| crystal | symmetry | theory | result | measured |
|---|---|---|---|---|
| CaCoGa₃ | Pnma, No. 62 | DFT-r2SCAN | total magnetic moment per atom 0.00 μB/atom | - |
| MgFeF₅ | P2₁/c, No. 14 | DFT-HSE06 | theoretical lowest direct bandgap 5.17 eV | - |
| Ba₂AgO₂Cl₂ | I4/mmm, No. 139 | DFT-r2SCAN | principal EFG component Vzz at the O site 14.4 ×10²¹ V/m²; EFG asymmetry parameter η at the O site 0.10; unsigned quadrupole coupling constant (QCC) of O 8.90 MHz; position of the highest-frequency peak in the oxygen NQR spectrum 2.66 MHz; principal EFG component Vzz at the Cl site 0.27 ×10²¹ V/m²; EFG asymmetry parameter η at the Cl site 0.00 | - |
| TaMo | Cmmm, No. 65 | DFT-r2SCAN | C_abs/V of a small sphere in water (400–700 nm) 11 μm²/μm³; C_abs/V of a small sphere in water (700–1350 nm) 4.2 μm²/μm³ | - |
| AgAlS₂ | R3̄m, No. 166 | DFT-r2SCAN | theoretical lowest direct bandgap 2.57 eV | AgAlS2 (chalcopyrite, I-42d): band gap = 3.13 eV |
| Mg₃Ni₂AuIn₃ | P6̄2m, No. 189 | DFT-r2SCAN | ε2 at 3 eV excluding the intraband (Drude) term 18; ε2 at 5 eV excluding the intraband (Drude) term 4.4 | - |
| Ta5Nb4W | P4/mmm | DFT-r2SCAN | n(Ta 5d) per atom summed over filled states 3.9; DOS-weighted average of E − EF over occupied Ta 5d states -1.73 eV; n(Nb 4d) per atom summed over filled states 4.3; DOS-weighted average of E − EF over occupied Nb 4d states -1.70 eV; n(W 5d) per atom summed over filled states 5.0; DOS-weighted average of E − EF over occupied W 5d states -2.02 eV | - |
| Hf₃N₂ | P3̄m1, No. 164 | DFT-r2SCAN | average QTAIM atomic volume of Hf 15.1 Å³; average QTAIM atomic volume of N 11.9 Å³ | - |
| CsRb₂CrF₆ | P1̄, No. 2 | DFT-HSE06 | theoretical lowest direct bandgap 5.98 eV | - |
| Li₃VO₄·8H₂O | Pc, No. 7 | r²SCAN+rVV10 | ΔE_hull 2 meV per atom; E_coh per atom 3.98 eV/atom; density ρ 1.68 g/cm³ | - |
| K4BaF6 | R-3c | r²SCAN shifted to the HSE06 gap | long-wavelength index of refraction 1.41; high-frequency dielectric constant ε∞ 1.98; real part of the complex refractive index at 589 nm 1.41; Δn (long-wavelength limit) 0.010; birefringence at a wavelength of 589 nm 0.010; Abbe number Vd 87 | - |
| MnRhPtGa | I4̄m2, No. 119 | DFT-r2SCAN | average QTAIM atomic volume of Mn 9.9 Å³; average QTAIM atomic volume of Rh 16.4 Å³; average QTAIM atomic volume of Pt 19.0 Å³; average QTAIM atomic volume of Ga 11.2 Å³ | - |
| La2MgRh3Ge4 | P-4m2 | DFT-r2SCAN | n(La 5d) per atom summed over filled states 2.2; DOS-weighted average of E − EF over occupied La 5d states -2.41 eV; n(La 4f) per atom summed over filled states 0.2; DOS-weighted average of E − EF over occupied La 4f states -1.70 eV; n(Rh 4d) per atom summed over filled states 8.4; DOS-weighted average of E − EF over occupied Rh 4d states -2.47 eV | - |
| Ba3UN4 | Fmm2 | DFT-r2SCAN | ΔE_hull 0.0 meV per atom; E_coh per atom 4.94 eV/atom; density ρ 7.03 g/cm³; formation energy with SOC -1.121 eV/atom | - |
| C₁₉H₁₆N₂OS | P1, No. 1 | r²SCAN+rVV10 | n(C 2p) per atom summed over filled states 2.8; DOS-weighted average of E − E_VBM over occupied C 2p states -5.03 eV; n(H 1s) per atom summed over filled states 0.7; DOS-weighted average of E − E_VBM over occupied H 1s states -6.00 eV; n(O 2p) per atom summed over filled states 4.7; DOS-weighted average of E − E_VBM over occupied O 2p states -3.98 eV | - |
| NaInZrBr₆ | P3̄1c, No. 163 | r²SCAN+rVV10 | average QTAIM atomic volume of Na 9.4 Å³; average QTAIM atomic volume of In 30.5 Å³; average QTAIM atomic volume of Zr 12.8 Å³; average QTAIM atomic volume of Br 40.3 Å³ | - |